Calculated properties

When an Al atom (in C2H4Al; bonded to 2 C, and to 2 O of the surface) of the adsorbed product of the step O-AlEt2* → O-Al(CH2CH2)* + C2H6 (earlier: AlEt3 monomer binds at O-H and loses Et as C2H6) on α-cristobalite SiO2(101) with 4.9 single silanols per nm² (coverage 0.61 per nm²) is calculated with r²SCAN+rVV10 (remark: the product may have lower forms), the shortest Al–C bond is 1.89 Å, the longest Al-C bond distance is 1.93 Å, the distance from Al to the nearest surface O atom is 1.71 Å, the maximum bond length r_max(Al–O_surf) is 1.95 Å and the height above the topmost non-hydrogen atom of the adsorbate-free surface is 0.8 Å.
We ran HSE06 on r²SCAN geometries on an In atom (bonded to 6 O; 2.48 Å from the defect) at interstitial H (charge +1; as a hydroxyl; nearest metals Zn at 2.4 Å, In at 2.5 Å, In at 2.6 Å, In at 2.7 Å and Zn at 2.8 Å) in amorphous oxide of In and Zn in the atomic ratio 2:1 (remark: such values missed their lab check, which had only other elements; a learned potential made the glass) and found that its C_Q(¹¹⁵In) is -278 MHz.
We ran r2SCAN on a Si dangling bond with back-bonds to two Si and one Ge near the interface between SiO2 and Si0.75Ge0.25(110) pseudomorphic to Si (0.8 Å into the Si0.75Ge0.25 from interface 2, total charge 0, reaction: Si• + H2O → Si-OH + H) (remark: one path at one site in one model; the bonds that change differ from those named; the released atom ends up bonded, not free; only H's modes are counted; not checked against measurements) and found that its ZPE correction to the forward barrier (H) is -0.187 eV, its ZPE(TS) − ZPE(initial state), D isotope is -0.132 eV, its ΔE_ZPE,rev (H) is -0.067 eV, its zero-point energy correction to the reverse barrier for deuterium is -0.047 eV, its ΔZPE of reaction for H is -0.120 eV and its zero-point energy correction to the reaction energy, with deuterium is -0.085 eV.
We ran r²SCAN+rVV10 on NF3 on non-crystalline HfO2 with 6.7 F per nm² (coverage 0.84 per nm², reacted: split into NO (with O from the surface, unbound) and 3 × F (on Hf), 3 F-N bonds opened) (remark: not checked against measurements; one small patch, and a learned potential made the glass; the surface is metastable, as it has a lower form; other products may be lower) and found that its adsorption energy of the reacted state relative to the gas-phase molecule (negative if exothermic) is -5.13 eV.
We ran rev-vdW-DF2 on the bond scission of adsorbed Al(CH2CHCH2)I that gives AlI* and CH2CHCH2* on the Al-terminated (10-11) surface of Ni2Al3 (remark: this method puts whole depositions too far uphill) and found that its reaction energy at infinite separation of the adsorbed species is -0.25 eV.
When Ru at the coincidence-site-lattice interface Rh(111)/bcc Ta(110) (1 solute per 0.75 nm², 6:5 surface unit cell match, twist angle 19.5°, Ta strain -0.4% and -2.4%) is calculated with RPBE (remark: not checked against measurements; an idealized interface, with no sites tried inside the Ta), the energy change on moving the solute from a substitutional site in bulk Rh to the most stable segregation site is 0.06 eV.
We ran ωB97X-D3(BJ) on the gas-phase insertion ScCp2Cl + SiCl2 → Sc(SiCl3)Cp2 and found that its Sc–Cl interatomic distance for the bond that reacts in the first reactant is 2.37 Å, its Mayer bond order of the reacting Sc-Cl bond in the first reactant is 1.00 and its q_Hirshfeld(Sc) in the first reactant is 0.44 e.
We ran r²SCAN+rVV10 on the band of the bend of SiH bonded to four Mo (the higher in wavenumber of 2 such; one mode per cell) at the reacting site after the step SiH2Cl* → SiH2* + Cl* (earlier: SiH2Cl2 dissociates at its bond to Cl) on Mo(110) (clean) (cell area 1.1 nm²) (remark: not checked against measurements; the product may have lower forms) and found that its integrated IR absorption intensity per cell, polarised along the surface normal is 3.5 km/mol.
When C on S's site next to a vacancy of S in 2H-MoS2 in P63/mmc (2H polytype, at the measured lattice, charge 0, C3v symmetry) is calculated with r2SCAN, the average distance between the defect C atom and 3 neighboring Mo atoms is 1.957 Å and the net μ_spin is 0 μ_B.
We ran r²SCAN+rVV10 on the reaction Me* → CH2* + H* (ligand's decomposition on a metal; following CH4 → Me* + H) on uncovered Cu(111) surface (0.88 nm² surface cell) and found that its QTAIM (Bader) charge of the reacting C atom at the transition state is -0.53 e and its QTAIM (Bader) charge of the reacting H atom at the transition state is -0.13 e.
When the etch step (*Si)2(*SiI)SiI + H2O(g) → (*Si)2SiI(OH) + *SiHI (H2O breaking the Si-Si dimer bond) on Si(100)-(2×1), with one I on each dimer atom (1.18 nm² cell) is calculated with HSE06-D3(BJ)//r²SCAN+rVV10 (remark: not checked against measurements; includes the strain of a crowded layer), the reactant adsorption energy (negative if bound) is -0.19 eV and the product energy relative to the separated reactants is 0.71 eV.
When V_Ga–F_O in β-Ga2O3 (with the Ga site 4-coordinated by O (⟨d⟩ = 1.84 Å) and the O site 3-coordinated by Ga (⟨d⟩ = 1.91 Å), net spin moment 3 μ_B at q = +1, 2 μ_B at q = 0, q = +1 metastable) is calculated with DD-r²SCAN (remark: such values missed their lab check), the vertical emission energy for recombination of a conduction band electron with the defect in charge state +1 is 2.69 eV and the E_opt (vertical), electron photoionization to the conduction band from charge 0 is 5.48 eV.
When an In atom (bonded to 5 O at 2.12 to 2.18 Å) (the higher in coupling of 2 such) in In2O3 in the amorphous state (non-defective cell, melt-quench realization 7) is calculated with HSE06 on r²SCAN geometries (remark: such values missed their lab check, which had only other elements; a learned potential made the glass), the C_Q(¹¹⁵In) is 401 MHz.
When thermal ALD of Ru on Ru(10-15) from Ru(EtCp)(dmpd), then O2, then H2 (doses: 10 Pa for 2 s then 100 Pa for 10 s then 100 Pa for 10 s, with 5 s purges, dmpd: 2,4-dimethylpentadienyl) is calculated with a mean-field microkinetic model on r²SCAN+rVV10//rev-vdW-DF2 (worse than guessing on published processes) (remark: this model missed its lab check; every site acts as a step edge in the model; the precursor already loosens a ligand as it lands; the model has no sink for the precursor's carbon, so any that stays limits growth; self-limited growth), the net growth per cycle of ruthenium at a deposition temperature of 200 °C is 1.4 atoms/nm², the net growth per cycle of ruthenium at a deposition temperature of 300 °C is 1.4 atoms/nm² and the net growth per cycle of ruthenium at a deposition temperature of 400 °C is 1.4 atoms/nm².
We ran HSE06 on a vacancy on the C site near the SiO2-on-4H-SiC(11-20) interface (at a depth of 5.3 Å in the 4H-SiC from interface 1, site bound to 4 Si) (remark: one site in one model) and found that its total spin moment in charge state +2 is 0.00 μ_B and its minimum Si–Si distance across the vacancy (q = +2) is 3.24 Å.
When initially bare rutile TiO2(110), after replacing 5.2 O per nm² by S (1.15 nm² surface cell) is calculated with r²SCAN+rVV10 (remark: sensitive to the slab's thickness), the ΔE_vac vs. the unmodified surface (referenced to the potential deep in the slab) is 0.50 eV.
We ran r2SCAN on Si3Ge (P-4m2) with B on 0.521% of the Si sites (1.9×10²⁰ cm⁻³) (ordered alloy, periodic array of neutral dopants, site beside 4 Si, at the undoped r2SCAN lattice, site symmetry -42m, no spin-orbit coupling) (remark: the same calculation in HSE06 missed its lab check; another form is close in energy, and other methods may prefer it) and found that its calculated change in the gap between the host-like VBM and CBM on doping is -0.018 eV.
When Pd on Al's site in AlSb in F-43m is calculated with r²SCAN+rVV10, the shortest Pd–Sb bond length, q = 0 is 2.60 Å, the Pd off-site displacement, q = 0 is 0.10 Å, the shortest Pd–Sb bond length, q = -2 is 2.58 Å, the Pd off-site displacement, q = -2 is 0.02 Å, the shortest Pd–Sb bond length, q = -3 is 2.55 Å and the Pd off-site displacement, q = -3 is 0.04 Å.
When an O atom (bonded to 1 In, 1 Ga and 1 Zn; 3.22 Å from the defect) at an O vacancy holding one H (charge -1; as H on metal; the missing O was bonded to 1 In and 2 Ga; nearest metals Ga at 1.9 Å, Ga at 1.9 Å, Zn at 3.0 Å, Ga at 3.1 Å and Ga at 3.2 Å) in a-In–Ga–Zn–O with cation ratio In:Ga:Zn = 1:2:1 is calculated with HSE06 on r²SCAN geometries (remark: such values missed their lab check; a learned potential made the glass; it may ionize in a larger cell; metals trap two of the electrons, and in HSE06 such forms are almost never as stable as charge +1; includes a lasting rearrangement of the glass), the ¹⁷O NMR quadrupolar coupling parameter C_Q is 6.52 MHz.
We ran r2SCAN on V_Ga–Hf_In in indium gallium zinc oxide (InGaZnO4) in P2/m (with an ordered cation distribution, In sublattice site surrounded by 6 O at 2.19 Å on average, net spin moment 1 μB when the charge is -1 and 0 μB when it is -2) (remark: such values missed their lab check) and found that its Franck–Condon relaxation energy in charge state -1 after a vertical transition from charge state -2 is 0.43 eV, its S (q = -1, from the q = -2 geometry) is 12, its effective mode energy in charge state -1, one-dimensional -1/-2 configuration coordinate is 20 meV, its Franck–Condon relaxation energy in charge state -2 after a vertical transition from charge state -1 is 0.48 eV, its S (q = -2, from the q = -1 geometry) is 13 and its effective mode energy in charge state -2, one-dimensional -1/-2 configuration coordinate is 23 meV.
We ran r2SCAN on V_Se–N_Se in zinc selenide (ZnSe) (charge -1, Cs symmetry, local vibrational mode: the 4th highest of 4, mostly of atoms other than the defect's N) (remark: the structure may be metastable in r2SCAN; may lie within the host's longitudinal optical band) and found that its mode KE fraction on one Zn (1.92 Å from defect N) is 0.27, its higher of the kinetic energy distribution (KED) fractions for the 2 zinc atoms 1.98 Å from the defect's nitrogen is 0.18, its squared amplitude of the normalised mass-weighted eigenvector on a Zn atom 1.98 Å from the defect N, smaller of 2 such values is 0.18 and its mode KE fraction on one Zn (1.99 Å from defect N) is 0.17.
We ran r2SCAN on Si_i in β-SiC (3C polytype, charge 0, C2v symmetry, local vibrational mode: the 3rd highest of 4, mostly of atoms other than the defect's Si, in a phonon gap) and found that its higher of the kinetic energy distribution (KED) fractions for the 2 carbon atoms 2.00 Å from the defect's silicon is 0.38, its squared amplitude of the normalised mass-weighted eigenvector on a C atom 2.00 Å from the defect Si, smaller of 2 such values is 0.29, its fraction of the mode's kinetic energy on one Si atom 2.39 Å from the defect Si (larger fraction of 2 such atoms) is 0.04 and its fraction of the mode's kinetic energy on a Si atom 2.39 Å from the defect Si (smaller fraction of 2 such atoms) is 0.03.
We ran PBEsol ΔSCF on r²SCAN geometries on an O atom (bonded to 1 Si at 1.66 Å and 3 Mo at 2.20 to 2.33 Å; 3.7 Å from the defect's centre; 1.7 Å into the amorphous SiO2 from the electrode's outer plane) at interstitial C (0.3 Å outside the electrode's outer plane) in a stack of metal-insulator-metal stack (amorphous SiO2, Mo(110) electrodes, O excess of 1.8 atoms/nm²) (remark: atoms' shifts narrowly missed their lab check; one small model of the interface; the stack has a lower, rebuilt form; the oxide's binding energies are probably too high) and found that its Fermi-level-referenced O 1s binding energy (calibrated with one measured line) is 531.95 eV.
When Fe on Ga's site next to S on N's site in wurtzite GaN in P63mc (charge 0, Cs symmetry, local vibrational mode: the highest of 3, mainly a stretch of Ga-S, in a phonon gap) is calculated with RPBE at r²SCAN's lattice (remark: its lab check passed, but had no case like this), the harmonic frequency ω is 413 1/cm.